At the r2SCAN+rVV10 level, trigonal In-Ag-Au-Sn compound In2AgAu3Sn3 in P3m1 (remark: doubtful) shows a density of states N(E) averaged over approximately EF ± 0.2 eV of 0.279 states/eV per atom.

According to r2SCAN, monoclinic HgCd2SSe2 in Cm has an enthalpy of formation of -0.6 eV/atom.

According to PBEsol, tetragonal Na2SnBrI3 in I4mm (P = 6 GPa) (remark: doubtful: the k-mesh, or the interpolation on it, may be too coarse) has a CBM effective mass of 0.17 m_0.

At the SCAN+rVV10 level, monoclinic TiSn3S4Se4 in Pm shows a density of states N(E) averaged over approximately EF ± 0.4 eV of 0.213 states/eV per atom.

At the PBEsol level, HfPtCuIn in F-43m shows a lowest optical-branch frequency at the BZ center (negative for an imaginary mode) of 98.21 cm-1.

According to PBEsol+D3, tetragonal ordered LiBr0.5I0.5 in P4/mmm has a bulk modulus B of 30 GPa.

According to r2SCAN, In4NP2As in P3m1 has an enthalpy of formation of -0.2 eV/atom.

According to WC, trigonal ScInPo2 in P-3m1 has a mean atomic volume of 32 Å3/atom.

At the r2SCAN level, trigonal tantalum molybdenum nitride (Ta3MoN2) in P3m1 shows an enthalpy of formation of -0.7 eV/atom.

According to PBEsol, orthorhombic Au-Ni-Sn-Bi compound Au2Ni2SnBi in Cmcm has a density of states N(E) averaged over approximately EF ± 0.4 eV of 0.699 states/eV per atom.

According to HSE06, tetragonal Y2PN2 in I4/mmm (using the U2PN2 cell parameters) has a density of states N(E) averaged over approximately EF ± 0.2 eV of 0.724 states/eV per atom.

At the PBEsol level, tetragonal Ca-Sc-Pt compound Ca3ScPt4 in P4/mmm (remark: doubtful) shows a density of states N(E) averaged over approximately EF ± 0.2 eV of 0.483 states/eV per atom.

At the BEEF-vdW level, InHfZr4N4 in Cm (remark: doubtful: it includes the strain energy of another functional's geometry) shows an enthalpy of formation of -0.8 eV/atom.

At the r2SCAN level, TaNbN in Cm shows a density of states N(E) averaged over approximately EF ± 0.2 eV of 0.345 states/eV per atom.

According to HSE06, tetragonal PdIn2Br4Cl2 in I4/mmm has an enthalpy of formation of -0.6 eV/atom.

According to HSE06+D3, trigonal PoBiBr in P3m1 ([11-20] axis strained uniaxially by +1%) has a unit cell dimension a of 4.349 angstrom, a c-axis lattice parameter of 6.568 angstrom, a calculated density of 7.638 g/cm3, a mean nearest-neighbour distance of 3.097 angstrom, a shortest Bi–neighbor distance in the first coordination shell of 3.080 angstrom and a maximum first-shell bond length around bismuth of 3.133 angstrom.